2H-MoSe2 (P63/mmc) with Br on 6.25% of the Se sites (2.0×10²¹ cm⁻³) (bulk layered crystal, periodic array of neutral dopants, at the undoped r2SCAN+rVV10 lattice, no spin-orbit coupling) was studied in HSE06 on r2SCAN+rVV10 geometries (remark: not checked against measurements; unreliable, as the coarse k-mesh may polarize the carriers falsely; its carriers are neither clearly free nor bound), where its spin splitting at the top of the valence band (E_minority − E_majority) equals 0.128 eV.